Simulation summary

crystal, space group, theory, unit-cell edge length a [Å], lattice constant b [Å], c-axis lattice parameter [Å], volumetric mass density [g/cm^3], ⟨d_NN⟩ [Å], lattice parameter β (conventional cell) [deg]
SnGeTe2, Pm, PBE, 4.530, 4.363, 6.315, 5.947, 2.901, 92.59